Calculated properties

At the DFT-PBEsol level, GaB4P4Sb (space group I-4) shows a formation enthalpy of -0.18 eV atom⁻¹.

At the r2SCAN+D3(BJ) level, ReSTe (space group P-1) shows a formation enthalpy of -0.44 eV atom⁻¹.

At the hybrid DFT (HSE06) level, La5Ir2Zn5 (space group C2/m) (remark: doubtful: it includes the strain energy of another functional's geometry) shows a formation enthalpy of -0.48 eV atom⁻¹.

According to PET-OMat-S (machine-learned potential), TiNbNi2Zn2 (space group P-3m1) has a formation enthalpy of -0.27 eV atom⁻¹.

According to rVV10, Mg2SeI2 (space group P-3m1) has a formation enthalpy of -1.32 eV atom⁻¹.

At the DFT (r2SCAN) level, Na5AgAs2S8 (space group Pm) shows a formation enthalpy of -0.76 eV atom⁻¹.

At the DFT-PBEsol level, TaCuGe (space group Pnma) shows a formation enthalpy of -0.24 eV atom⁻¹.

According to hybrid DFT (HSE06), TaGa2Al (space group I4/mmm) (remark: doubtful: it includes the strain energy of another functional's geometry) has a formation enthalpy of -0.27 eV atom⁻¹.

According to DFT-PBEsol, lithium aluminum telluride (space group I-42d) has a formation enthalpy of -0.66 eV atom⁻¹.

At the hybrid DFT (HSE06) level, BiTeS (space group C2/m) (remark: doubtful: it includes the strain energy of another functional's geometry) shows a formation enthalpy of -0.19 eV atom⁻¹.

According to vdW-DF3-opt2, Sc4Ir3Ag (space group R-3m) (remark: doubtful: it includes the strain energy of another functional's geometry) has a formation enthalpy of -0.89 eV atom⁻¹.

At the hybrid DFT (HSE06) level, OsAl2B2 (space group P4/mbm) (remark: doubtful: it includes the strain energy of another functional's geometry) shows a formation enthalpy of -0.31 eV atom⁻¹.

According to TM, Zn5Pb3Si4 (space group P-43m) has a formation enthalpy of 0.39 eV atom⁻¹.

At the DFT-PBEsol level, Ti5Ru7 (space group P-3m1) shows a formation enthalpy of -0.26 eV atom⁻¹.

According to PET-OMat-S (machine-learned potential), TiNb3Co4Cu2 (space group Amm2) has a formation enthalpy of -0.08 eV atom⁻¹.

At the PET-OMat-S (machine-learned potential) level, Mg3La3IrPd2 (space group P-62m) shows a formation enthalpy of -0.64 eV atom⁻¹.